First-principles data

| Formula | Case | Method | net spin magnetization summed over all Ge sites [electrons] | net spin magnetization summed over all O sites [electrons] |
|---|---|---|---|---|
| rutile GeO2 | O monovacancy complexed with an O monovacancy (V_O–V_O), +1 charge state, S = 1/2, approximate C2h symmetry | DD-PBE0 on HSE06 geometries | 0.60 | 0.40 |